DFT results

neptunium nitride (No. 194) by r2SCAN (remark: doubtful) → cell volume per atom 15.7 Å³ per atom
IrAg$_2$Cu$_2$Al$_5$ (No. 8) by PET-OMat-S (machine-learned potential) → cell volume per atom 15.8 Å³ per atom
Cd$_3$SSe$_2$ (No. 156) by r2SCAN → cell volume per atom 27.7 Å³ per atom
TaNb$_6$Co$_6$ (No. 166), -1.5% (10$\bar{1}$0) biaxial strain by SevenNet-l3i5 (machine-learned potential) → cell volume per atom 14.3 Å³ per atom